Calculated properties

| Crystal | Space group | System | Theory | Remark | Result |
|---|---|---|---|---|---|
| Ir2CoAl4 | P4/mmm, #123 | - | PBEsol+SOC | - | density of states N(E) averaged over approximately EF ± 0.2 eV 0.411 states/eV per atom; largest on-site spin moment 0.482 μB; largest magnitude of the atomic orbital moment μL 0.015 μB |
| Be3PbS4 | P-43m, #215 | - | HSE06 | without LO-TO splitting | maximum zone-center phonon frequency (no LO-TO splitting) 496 1/cm |
| Cr4Al11 | P-1, #2 | - | SOGGA | doubtful: the cell's symmetry or starting geometry may have kept it from a lower structure | density of states N(E) averaged over approximately EF ± 0.4 eV 0.575 states/eV per atom; spin polarisation in the vicinity of the Fermi level -12.15 %; largest on-site spin moment 1.363 μB |
| CaCu2AsSb | P3m1, #156 | - | PET-OMat-S (machine-learned potential) | without LO-TO splitting | maximum zone-center phonon frequency (no LO-TO splitting) 233 1/cm |
| TaRu5Si4 | P4/mmm | - | r2SCAN+SOC | - | density of states N(E) averaged over approximately EF ± 0.2 eV 0.348 states/eV per atom |
| Li4RhO4 | I4/m, #87 | - | HSE06 | - | mean atomic volume 10.4 Å³ per atom |
| Mg6MnAs2 | P-62m, #189 | ordering with P-62m symmetry, 42% of pairs unlike | mBEEF | not the ground state; doubtful: it includes the strain energy of another functional's geometry | energy measured from that of the P-62m ordering with an unlike-pair fraction of 50% 10.01 meV atom⁻¹ |
| RhPt6Ag3 | P3m1, #156 | - | HSE12 | - | net magnetic moment μ 0.34 μB/atom |
| Al4NPSb2 | R3m, #160 | same cell size and shape as Ga4NPSb2 | PBEsol | - | density of states N(E) averaged over approximately EF ± 0.2 eV 0.167 states/eV per atom |
| VB3 | R-3m, #166 | - | TM | - | mean atomic volume 7.7 Å³ per atom |
| Sn3Ti3CoSeS | P-6 | - | PBEsol | - | mean atomic volume 18.1 Å³ per atom |
| C16H22N2O4S | P1, #1 | at p = 2 GPa | rVV10 | - | hole conductivity effective mass (directional harmonic mean) 1.074 m₀ |
| Pd4Cu3Sn2 | C2/m | +2% biaxial strain in the (100) plane | HSE06 | - | calculated Eg 0.00 eV |
| Fe6Mg2SnPb3 | Imm2, #44 | at p = 9 GPa | r²SCAN | - | mean atomic volume 17.5 Å³ per atom |
| Cs2RhCl4IBr | I4mm, #107 | - | r²SCAN | - | density of states N(E) averaged over approximately EF ± 0.2 eV 0.683 states/eV per atom; spin polarisation in the vicinity of the Fermi level -90.59 %; largest on-site spin moment 0.483 μB |
| SrHfP2O8 | P-3m1, #164 | - | PBEsol | - | mean atomic volume 13.8 Å³ per atom |
| Nb2VN3 | R32 | +2.4% uniaxial strain along [1-100] | PET-MAD-S 1.6 (machine-learned potential) | - | mean atomic volume 10.4 Å³ per atom |
| SrTlO6I | P312, #149 | under uniaxial strain of -3% in the [1-100] direction | PET-OMAD-S+D3(BJ) (machine-learned potential) | - | strain-induced change in total energy 3.813 meV atom⁻¹; tension-positive uniaxial stress -2.535 GPa |
| carbon bisulfide | P42/mnm, #136 | at p = 0.5 GPa | rVV10 | - | min. optical phonon freq. at Γ (imag. as negative) 63.36 1/cm |
| Hf3Sc2In3 | Immm, #71 | - | SOGGA | - | density of states N(E) averaged over approximately EF ± 0.2 eV 0.753 states/eV per atom |
| CeNiMg3Al | Cmcm | - | HSE06 | doubtful: it relaxed to a cell whose proportions differ from the given one's by over 8% | formation energy from the elements -0.32 eV per atom |
| Pt5NiPd4 | P4/mmm, #123 | - | TASK | - | net magnetic moment μ 0.45 μB/atom |
| LiAu2 | Fd-3m, #227 | - | PBEsol | - | min. optical phonon freq. at Γ (imag. as negative) 33.68 1/cm |
| Sr2Ni2SnSi3 | Cm | -1.5% uniaxial strain along [100] | MACE-MPA-0 (machine-learned potential) | - | strain-induced change in total energy 1.466 meV atom⁻¹; tension-positive uniaxial stress -1.564 GPa |